| Crystal | Symmetry | Theory | Mean hole effective mass mh* [m_0] |
|---|---|---|---|
| rhombohedral thallium nickel manganese oxide (Tl2NiMnO6) | #146 | r²SCAN+U, averaged at 300 K | 3.67 |